According to RPBE, fcc NiH (compare: elements) has a RPBE equilibrium volume of 6.61 Å³ per atom and an E_form (GGA-RPBE) of 0.047 eV atom⁻¹. When it is measured, the formation enthalpy is -4.4 kJ/mol.
According to DFT-r2SCAN, the silicon (001) surface after addition of 4 Cl and 2 Si (geometry 276022) has a total energy change from the initial state of -0.73 eV.
At the DFT-r2SCAN level, Ni4PbSn (I4/mmm) (remark: the magnetic order is undecided) shows a maximum local magnetic moment of 0.16 Bohr magnetons, a spontaneous magnetization of 0.05 T, an absolute DOS spin polarization at EF of 42 % and a FM stabilisation energy against the most favourable competing order of 0.0 meV per magnetic atom.
At the r2SCAN+rVV10 level, Ac₃InN (Pm3̄m) shows a D_calc of 8.87 g/cm3, an energy relative to the most stable decomposition products of -89 meV atom⁻¹, a cohesive energy Ec of 4.68 eV atom⁻¹ and an electronic DOS g(EF) of 0.39 per eV per atom.
According to r2SCAN+rVV10, the (010) face of SbO(AsO₄) (P2₁2₁2₁) has an ionization potential (semilocal DFT) of 9.79 eV and a semilocal EA of 6.88 eV.
At the r2SCAN+rVV10 level, α-TiPt shows a formation energy of -1.0 eV atom⁻¹.
According to DFT-r2SCAN, Er₃Cu₄Sn₄ (Immm) has a volume of 20 Å³ per atom.
According to r2SCAN+rVV10, CaBe₂P₂ (P3̄m1) has a D_calc of 2.51 g/cm3, an energy relative to the most stable decomposition products of -124 meV atom⁻¹ and a cohesive energy Ec of 4.28 eV atom⁻¹.